r²SCAN+rVV10 predicts that VSe2 (space group R3m) has an electron effective mass m_n* (density of states) of 5.2 m₀, an effective density of states in the conduction band at 300 K of 3e+20 per cm³, a spacing of the two lowest conduction bands in the spin channel of the CBM of 0.30 eV, a hole mass of 1.7 m₀, a hole density-of-states effective mass of 1.8 m₀ and a N_v at 300 K of 6e+19 per cm³.